Calculated properties

compound, symmetry, functional, remark, net magnetic moment μ [Bohr magnetons per atom]
InOTi3, "Cmcm, no. 63", r²SCAN, -, 0.00
As3BaCu4, "P4/mmm, no. 123", r²SCAN, -, 0.00
O16Sn11Sr4W, "P1, no. 1", r²SCAN, -, 0.00
Ba3O16PbSn12, "P-6, no. 174", r²SCANh, -, 0.00
Mn2Ni, Immm, r²SCAN+rVV10, -, 0.00
ordered HfGa1.5Al0.5, "Cmmm, no. 65", r²SCAN, -, 0.00
As4Pr5Te, "Immm, no. 71", r²SCAN, 4f moments left out, 0.00
Tl2CdBr8, C2/m, r²SCAN+rVV10, -, 0.00
AgKSe, "P4/nmm, no. 129", r²SCAN+rVV10, -, 0.00
BeNi2, "I4/mmm, no. 139", r²SCAN, the magnetic order is undecided, 0.00
Mo7TeF48, Immm, HSE06+D3, -, 0.00
Ag2CdS4Sn, "Pm, no. 6", r²SCAN+rVV10, -, 0.00
Al31Ge16Te16Tl, "P2, no. 3", HSEsol, -, 0.00
Ba5Mo4O18Sr, "C2, no. 5", HSE, -, 0.00
Mg2S2SeZn, "Cmc2_1, no. 36", HSE, -, 0.00
DyTh2, "P-3m1, no. 164", r²SCAN, 4f moments left out, 0.00